First-principles data

We ran r2SCAN and r2SCAN+rVV10 on HgAsP in R3m (remark: signs depend on the cell's orientation) and found that its Pockels coefficient r33 is 2.53 pm/V, its Pockels coefficient r22 is 1.73 pm/V, its Pockels coefficient r51 is -1.16 pm/V and its Pockels coefficient r13 is -1.07 pm/V. We ran r2SCAN on Sr2BiAlS5 in Cmc21 (remark: signs depend on the cell's orientation) and found that its Pockels coefficient r51 is -4.71 pm/V, its Pockels coefficient r23 is -3.34 pm/V, its Pockels coefficient r33 is -1.82 pm/V, its Pockels coefficient r13 is -1.58 pm/V and its Pockels coefficient r42 is -0.39 pm/V. We ran r2SCAN on Ge3Si13 in P1 (remark: signs depend on the cell's orientation) and found that its Pockels coefficient r23 is 0.00 pm/V, its Pockels coefficient r31 is 0.00 pm/V, its Pockels coefficient r42 is 0.00 pm/V, its Pockels coefficient r63 is 0.00 pm/V, its Pockels coefficient r41 is 0.00 pm/V and its Pockels coefficient r52 is 0.00 pm/V. We ran r2SCAN and r2SCAN+rVV10 on ZnIn2Te2Se2 in C2 (remark: signs depend on the cell's orientation) and found that its Pockels coefficient r12 is -6.70 pm/V, its Pockels coefficient r61 is -5.30 pm/V, its Pockels coefficient r43 is 4.18 pm/V, its Pockels coefficient r32 is 3.76 pm/V, its Pockels coefficient r22 is -0.70 pm/V and its Pockels coefficient r41 is 0.56 pm/V.